Simulation summary

Si face of 3C-SiC(111) with 2/3 ML of F and 1/3 ML of Cl / VASP (PBE) (remark: counted from the hydrogen-terminated face) / additional surface stress: -0.823 N/m
Ag(100)|NiO|MgO|NiO at +0.7% strain / VASP (PBE+U) / Φ: 3.57 eV / E_ord: 66.0 meV / separation work: 0.487 J/m²
CdS on +0.8%-strained Ga3InAs4 (anion first) / GGA-PBEsol / absolute strain in the barrier layer: 0.191 %
Y2Te3 (space group C2/m, no. 12) / DD-r2SCANH with spin-orbit coupling / calculated electronic band gap: 1.18 eV
Pd4InSb3 (space group Imm2, no. 44), (103) surface plane / r2SCAN+rVV10 / surface energy per unit area: 1.16 J/m²
Sr3InRhO6 (space group R-3c) / r2SCAN (on a learned potential's structures, which DFT didn't relax again where its forces were small, with any size correction from that potential's own relaxations) / activation energy for interstitial copper hopping: 0.61 eV
Pb2NiF6 (space group I4/mmm, no. 139) / r2SCAN+U / net magnetization: 0.00 Bohr magnetons per atom
TlPd2S3 (space group P-3m1, no. 164) / r2SCAN+rVV10 / net magnetization: 0.00 Bohr magnetons per atom